First-principles data

At the DFT (r2SCAN) level, ScIr2Zn (space group P4/mmm) shows an electrons per atom (filled shells, Sc 3d) of 1.9, a band centre from the Fermi level (filled shells, Sc 3d) of -2.48 eV, an electrons per atom (filled shells, Ir 5d) of 8.2, a band centre from the Fermi level (filled shells, Ir 5d) of -2.45 eV, an electrons per atom (filled shells, Zn 3d) of 10 and a band centre from the Fermi level (filled shells, Zn 3d) of -6.93 eV.
According to r2SCAN+U, K2NaCo(NO2)6 (space group Fm-3) has an electrons per atom (filled shells, O 2p) of 4.5 and a band centre from the valence band top (filled shells, O 2p) of -3.56 eV.
According to DFT (r2SCAN), UAs2 (space group Pnma) has an electrons per atom (filled shells, U 6d) of 2.7, an electrons per atom (filled shells, U 5f) of 2.9, a band centre from the Fermi level (filled shells, U 5f) of -0.78 eV, an electrons per atom (filled shells, As 4s) of 1.5, a band centre from the Fermi level (filled shells, As 4s) of -10.55 eV and an electrons per atom (filled shells, As 4p) of 3.3.
According to DFT (r2SCAN), TmPtGa (space group Pnma) has an electrons per atom (filled shells, Tm 5d) of 2.0, a band centre from the Fermi level (filled shells, Tm 5d) of -3.01 eV, an electrons per atom (filled shells, Pt 5d) of 8.9, a band centre from the Fermi level (filled shells, Pt 5d) of -3.81 eV, an electrons per atom (filled shells, Ga 4s) of 1.2 and a band centre from the Fermi level (filled shells, Ga 4s) of -6.96 eV.
According to r2SCAN+rVV10, Sr8N4S (space group F-43m) has an electrons per atom (filled shells, N 2p) of 4.8, a band centre from the valence band top (filled shells, N 2p) of -1.58 eV, an electrons per atom (filled shells, S 3p) of 5.4 and a band centre from the valence band top (filled shells, S 3p) of -3.52 eV.
At the r2SCAN+rVV10 level, SrTe3S6 (space group Cmc21) shows an electrons per atom (filled shells, Te 5s) of 1.9, a band centre from the valence band top (filled shells, Te 5s) of -11.70 eV, an electrons per atom (filled shells, Te 5p) of 3.3, an electrons per atom (filled shells, S 3p) of 4.7 and a band centre from the valence band top (filled shells, S 3p) of -3.09 eV.
At the r2SCAN+U+rVV10 level, hohmannite (Fe2O(SO4)2·8H2O) (space group P-1) shows an electrons per atom (filled shells, Fe 3d) of 5.6, a band centre from the valence band top (filled shells, Fe 3d) of -5.29 eV, an electrons per atom (filled shells, H 1s) of 0.4, a band centre from the valence band top (filled shells, H 1s) of -6.68 eV, an electrons per atom (filled shells, S 3p) of 1.2 and a band centre from the valence band top (filled shells, S 3p) of -6.08 eV.
At the r2SCAN+U level, BaMn2F6 (space group P-31m) shows an electrons per atom (filled shells, Ba 5p) of 6.0, a band centre from the valence band top (filled shells, Ba 5p) of -11.43 eV, an electrons per atom (filled shells, Mn 3d) of 5.1, a band centre from the valence band top (filled shells, Mn 3d) of -1.89 eV, an electrons per atom (filled shells, F 2p) of 5.8 and a band centre from the valence band top (filled shells, F 2p) of -4.40 eV.
At the DFT (r2SCAN) level, Ba2MgCuZn2 (space group Ibam) shows an electrons per atom (filled shells, Ba 5p) of 6.0, a band centre from the Fermi level (filled shells, Ba 5p) of -14.19 eV, an electrons per atom (filled shells, Cu 3d) of 9.8, a band centre from the Fermi level (filled shells, Cu 3d) of -2.87 eV, an electrons per atom (filled shells, Zn 3d) of 10 and a band centre from the Fermi level (filled shells, Zn 3d) of -7.23 eV.
At the r2SCAN+rVV10 level, GeTaTe6 (space group C2/m) shows an electrons per atom (filled shells, Ge 4s) of 1.6, a band centre from the Fermi level (filled shells, Ge 4s) of -8.65 eV, an electrons per atom (filled shells, Ge 4p) of 2.4, an electrons per atom (filled shells, Ta 5d) of 4.0, a band centre from the Fermi level (filled shells, Ta 5d) of -3.28 eV and an electrons per atom (filled shells, Te 5s) of 1.9.
According to r2SCAN+rVV10, C18H10S2 (space group P21/c) has an electrons per atom (filled shells, C 2p) of 3.1, an electrons per atom (filled shells, H 1s) of 0.7, a band centre from the valence band top (filled shells, H 1s) of -6.30 eV, an electrons per atom (filled shells, S 3p) of 4.0 and a band centre from the valence band top (filled shells, S 3p) of -3.76 eV.
According to DFT (r2SCAN), LaPd4S2 (space group P42/mnm) has an electrons per atom (filled shells, S 3p) of 4.4 and a band centre from the Fermi level (filled shells, S 3p) of -5.13 eV.
At the r2SCAN+rVV10 level, RbK2IBr4 (space group C2/c) shows an electrons per atom (filled shells, Br 4p) of 5.6 and a band centre from the valence band top (filled shells, Br 4p) of -1.54 eV.
At the r2SCAN+rVV10 level, C11H7ClO3 (space group P-1) shows an electrons per atom (filled shells, C 2p) of 2.6, a band centre from the valence band top (filled shells, C 2p) of -5.11 eV, an electrons per atom (filled shells, H 1s) of 0.7, a band centre from the valence band top (filled shells, H 1s) of -5.38 eV, an electrons per atom (filled shells, O 2p) of 4.5 and a band centre from the valence band top (filled shells, O 2p) of -3.88 eV.
At the DFT (r2SCAN) level, SrCa3Pt (space group Cmmm) shows an electrons per atom (filled shells, Pt 5d) of 9.6 and a band centre from the Fermi level (filled shells, Pt 5d) of -3.07 eV.
At the DFT (r2SCAN) level, SnO(SeO3) (space group Ima2) shows an electrons per atom (filled shells, Sn 5s) of 0.6, a band centre from the valence band top (filled shells, Sn 5s) of -6.92 eV, an electrons per atom (filled shells, Sn 5p) of 0.9, a band centre from the valence band top (filled shells, Sn 5p) of -4.41 eV, an electrons per atom (filled shells, Se 4p) of 2.1 and a band centre from the valence band top (filled shells, Se 4p) of -4.85 eV.